Computed values

| compound | case | method | result |
|---|---|---|---|
| the second transition state in the aqueous cleavage of the Si-N bond of Si(OH)3-NHSiF3 (a cluster model of silicon nitride) by HF with H3O⁺ | 3 further explicit waters, etchant at 1 mol/L, its parts already together, associative path; at this point: H transfer | ωB97M-V/SMD//B3LYP-D4 | Si-N Wiberg bond order (bond to the leaving group) 0.70; intrinsic atomic orbital partial charge on the central silicon atom 1.91 e; charge of the departing N atom in the intrinsic atomic orbital basis -1.22 e |
| second transition state in the aqueous cleavage of the Si-N bond of Si(NH2)3-NHSiH3 (a cluster model of silicon nitride) by HF2⁻ with NH4⁺ | 3 further explicit waters, etchant at 1 mol/L, its parts already together, associative path; at this point: H transfer | ωB97M-V/SMD//B3LYP-D4 | Si-N Wiberg bond order (bond to the leaving group) 0.58; intrinsic atomic orbital partial charge on the central silicon atom 1.77 e; charge of the departing N atom in the intrinsic atomic orbital basis -1.06 e |
| first transition state in the aqueous cleavage of the Si-N bond of Si(NH2)2F-NHSiH3 (a cluster model of silicon nitride) by HF with acetic acid | 3 further explicit waters, etchant at 1 mol/L, its parts already together, associative path; at this point: Si-F forms | ωB97M-V/SMD//B3LYP-D4 | Si-N Wiberg bond order (bond to the leaving group) 0.82; intrinsic atomic orbital partial charge on the central silicon atom 1.87 e; charge of the departing N atom in the intrinsic atomic orbital basis -1.20 e; Wiberg bond order of the Si–F bond being formed 0.10 |
| first intermediate in the aqueous cleavage of the Si-N bond of SiH2(NH2)-NHSiH3 (a cluster model of hydrogen-rich nitride or polysilazane) by HF | 3 further explicit waters, etchant at 1 mol/L, associative path; at this point: adduct | ωB97M-V/SMD//B3LYP-D4 | Si-N Wiberg bond order (bond to the leaving group) 0.75; intrinsic atomic orbital partial charge on the central silicon atom 1.31 e; charge of the departing N atom in the intrinsic atomic orbital basis -1.17 e; Wiberg bond order (WBO) of the new silicon–fluorine bond 0.46 |
| the third transition state in the aqueous cleavage of the Si-N bond of Si(OSiH3)(NH2)2-NHSiH3 (a cluster model of silicon oxynitride) by HF2⁻ | 3 further explicit waters, etchant at 1 mol/L, associative path; at this point: H transfer | ωB97M-V/SMD//B3LYP-D4 | Si-N Wiberg bond order (bond to the leaving group) 0.42; intrinsic atomic orbital partial charge on the central silicon atom 1.82 e; charge of the departing N atom in the intrinsic atomic orbital basis -0.96 e |
| third intermediate in the aqueous cleavage of the Si-N bond of Si(NH2)2F-NHSiH3 (a cluster model of silicon nitride) by H3PO4 with H3O⁺ | 3 further explicit waters, etchant at 1 mol/L, its parts already together, associative path; at this point: adduct | ωB97M-V/SMD//B3LYP-D4 | Si-N Wiberg bond order (bond to the leaving group) 0.69; intrinsic atomic orbital partial charge on the central silicon atom 1.81 e; charge of the departing N atom in the intrinsic atomic orbital basis -1.20 e |